crystal	symmetry	system	method	remark	result
ordered Ga0.5Al0.5F3	R-3	F-site S (S_{F})	r²SCAN with HSE06 band edges	further charges may be stable	number of unpaired electrons in the +3 charge state 0.00; number of unpaired electrons in the +1 charge state 0.00; number of unpaired electrons in the 0 charge state 1; number of unpaired electrons in the -1 charge state 0.00
ordered Hf0.75Ti0.25O2	I-42m	Hf-site Ni (Ni_{Hf}), site 4d at 0 0.5 0.25	r²SCAN with HSE06 band edges	-	number of unpaired electrons in the -4 charge state 0.00
YWN3	C2/c	interstitial Y	r²SCAN with HSE06 band edges	further charges may be stable	number of unpaired electrons in the +3 charge state 0.00; number of unpaired electrons in the +2 charge state 1; number of unpaired electrons in the +1 charge state 0.00
ordered Hf0.5Zr0.5O2	P21	Zr-site Ce (Ce_{Zr})	r²SCAN with HSE06 band edges	-	number of unpaired electrons in the 0 charge state 0.00; number of unpaired electrons in the -1 charge state 1
Ga2SiSe	I-42d	Ga-site Sn (Sn_{Ga})	r²SCAN with HSE06 band edges	-	number of unpaired electrons in the +1 charge state 0.00; number of unpaired electrons in the 0 charge state 1; number of unpaired electrons in the -1 charge state 0.00
Hf2ON2	P1	Hf-site Al (Al_{Hf}), site 1a at 0.3 0.04 0.75	r²SCAN with HSE06 band edges	further charges may be stable	number of unpaired electrons in the 0 charge state 1; number of unpaired electrons in the -1 charge state 0.00
MgHf2O5	Cmcm	interstitial Hf	r²SCAN with HSE06 band edges	further charges may be stable	number of unpaired electrons in the +4 charge state 0.00; number of unpaired electrons in the +3 charge state 1; number of unpaired electrons in the +2 charge state 0.00; number of unpaired electrons in the +1 charge state 1
V2Te2O9	P21/c	O-site C (C_{O}), site 4e at 0.19 0.64 0.95	r²SCAN with HSE06 band edges	further charges may be stable	number of unpaired electrons in the +4 charge state 0.00; number of unpaired electrons in the +3 charge state 1; number of unpaired electrons in the +1 charge state 1; number of unpaired electrons in the -2 charge state 0.00
Nb2Se9	P-1	missing Se atom (V_{Se}), site 2i at 0.23 0.43 0.09	r²SCAN+rVV10 with HSE06 band edges	further charges may be stable; From another starting structure this defect rearranged the whole cell, so a lower form exists, its energies are upper limits, and its levels may be wrong	number of unpaired electrons in the +2 charge state 0.00; number of unpaired electrons in the +1 charge state 1; number of unpaired electrons in the 0 charge state 0.00; number of unpaired electrons in the -2 charge state 0.00
trilithium niobate	P2/c	antisite Li on the Nb sublattice (Li_{Nb})	r²SCAN with HSE06 band edges	-	number of unpaired electrons in the -3 charge state 1; number of unpaired electrons in the -4 charge state 0.00
quartz-type BAsO4	P3121	B on As's site	r²SCAN with HSE06 band edges	further charges may be stable	number of unpaired electrons in the 0 charge state 2; number of unpaired electrons in the -1 charge state 1; number of unpaired electrons in the -2 charge state 0.00
BaMoO4	P21/m	F on O's site, site 2e at 0.36 0.25 0.01	r²SCAN with HSE06 band edges	further charges may be stable	number of unpaired electrons in the +1 charge state 0.00; number of unpaired electrons in the 0 charge state 1